Calculated properties

According to PBEsol+DMFT, a neutral Ru-on-Mn antisite in MnRuFeAl (R3m) (32-atom cell) has a largest lasting moment of a d shell in the paramagnet of 2.597 μB and a largest instantaneous moment of a d shell of 2.986 μB.
According to PBEsol+DMFT, a neutral Ga interstitial in Sr2MnGaO5 (Ima2) (36-atom cell) has a largest lasting moment of a d shell in the paramagnet of 4.595 μB and a largest instantaneous moment of a d shell of 4.640 μB.
At the PBEsol+DMFT level, a neutral vacancy on the sulfur sublattice (next to 1 Al, 2 Cr and 1 Zn) in orthorhombic AlCrZnS$_{4}$ (Imma) (28 atoms per supercell) shows a largest lasting moment of a d shell in the paramagnet of 3.334 μB and a largest instantaneous moment of a d shell of 3.527 μB.
At the PBEsol+DMFT level, a neutral vacancy on the silver sublattice in orthorhombic VAg$_{2}$BaS$_{4}$ (I222) (32 atoms per supercell) shows a largest lasting moment of a d shell in the paramagnet of 1.088 μB and a largest instantaneous moment of a d shell of 1.936 μB.
According to PBEsol+DMFT, orthorhombic ordered Zr$_{0.5}$Ti$_{0.5}$AsSe (Imm2) has a largest lasting moment of a d shell in the paramagnet of 0.000 μB, a largest instantaneous moment of a d shell of 1.562 μB and a mass enhancement of the quasiparticles of 1.051.
According to PBEsol+DMFT, tetragonal AlGa$_{4}$Pd (I4/mcm) has a largest lasting moment of a d shell in the paramagnet of 0.005 μB and a largest instantaneous moment of a d shell of 0.779 μB.
At the PBEsol+DMFT level, monoclinic ordered Zr$_{0.5}$Ti$_{0.5}$SiO$_{4}$ (Cm) shows a largest lasting moment of a d shell in the paramagnet of 0.049 μB and a largest instantaneous moment of a d shell of 1.173 μB.
According to PBEsol+DMFT, Fe substituting for Cr in VCr2AlB4 (Pmmm) (1 in 8) has a largest lasting moment of a d shell in the paramagnet of 0.323 μB and a largest instantaneous moment of a d shell of 1.883 μB.
According to PBEsol+DMFT, triclinic Pt$_{3}$Co$_{3}$ReMn$_{2}$V$_{3}$ (P-1) has a largest lasting moment of a d shell in the paramagnet of 2.836 μB and a largest instantaneous moment of a d shell of 3.216 μB.
At the PBEsol+DMFT level, tetragonal Zn$_{2}$Au$_{3}$Ti (P4/mmm) shows a largest lasting moment of a d shell in the paramagnet of 0.553 μB, a largest instantaneous moment of a d shell of 1.725 μB and a mass enhancement of the quasiparticles of 1.432.
According to PBEsol+DMFT, an aluminum-for-cobalt substitution in tetragonal GaCoV$_{2}$ (P4/mmm) (substitution level 1/8) has a largest lasting moment of a d shell in the paramagnet of 0.651 μB and a largest instantaneous moment of a d shell of 1.903 μB.
According to PBEsol+DMFT, tetragonal Al$_{2}$Ni$_{2}$PtRu (P4mm) has a largest lasting moment of a d shell in the paramagnet of 0.244 μB, a largest instantaneous moment of a d shell of 1.526 μB and a mass enhancement of the quasiparticles of 1.222.